First-principles data

Crystal  Symmetry  Theory  Result
NpO2Cl2  Pnma  DFT-r2SCAN  energy of formation -2.40 eV per atom
Sc5CuAu4  P4/mmm  DFT-r2SCAN  wavelength (dip in reflectance) 500 nm; reflectance (dip in reflectance) 24 %
FeRh3Zn2  P4/mmm  DFT-r2SCAN  resistivity times mean free path along worst axis 40.4 ×10⁻¹⁶ Ω m²
SrMgAgGa2  Imm2  DFT-r2SCAN  field gradient Vzz (Sr) 3.51 ×10²¹ V/m²; field gradient's asymmetry (Sr) 0.12; quadrupole coupling size (Sr) 25.9 MHz; highest NQR line (Sr) 4.31 MHz; field gradient Vzz (Mg) 0.53 ×10²¹ V/m²; field gradient's asymmetry (Mg) 0.49
LaRh2Zn2B  P4/mmm  DFT-r2SCAN  mean Bader charge (La) 1.53 e; mean Bader charge (Rh) -0.58 e; mean Bader charge (Zn) -0.09 e; mean Bader charge (B) -0.20 e
Ba2TiIrO6  Fm-3m  DFT-r2SCAN  electrons per atom (filled shells, Ba 5p) 5.9; band centre from the Fermi level (filled shells, Ba 5p) -11.52 eV; electrons per atom (filled shells, Ti 3d) 2.1; band centre from the Fermi level (filled shells, Ti 3d) -4.31 eV; electrons per atom (filled shells, Ir 5d) 6.7; band centre from the Fermi level (filled shells, Ir 5d) -3.75 eV
demicheleite-(Br) (BiSBr)  -  r²SCAN shifted to the HSE06 gap + SOC  refractive index at 589 nm (along a) 3.11; refractive index at 589 nm (along b) 3.63; refractive index at 589 nm (along c) 3.41
IrAuZn  P4/nmm  DFT-r2SCAN  states at the Fermi level per eV per atom of its element (Ir 5d) 1.38; states at the Fermi level per eV per atom of its element (Au 5d) 0.055; states at the Fermi level per eV per atom of its element (Zn 3d) 0.016
UPtSn  P-62m  DFT-r2SCAN  states at the Fermi level 0.52 per eV per atom
LaAg4Ga  F-43m  DFT-r2SCAN  energy above hull 105 meV/atom; cohesive energy 3.24 eV/atom; density 8.63 g/cm³
AgSiF6  P-1  r²SCAN shifted to the HSE06 gap  refractive index at long wavelengths 1.57; electronic permittivity 2.47; refractive index at 589 nm 1.61; birefringence at long wavelengths 0.211; birefringence at 589 nm 0.261; Abbe number 17
Rb4Cu3PuCl12  Fmmm  r²SCAN+U+rVV10  theoretical band gap 0.00 eV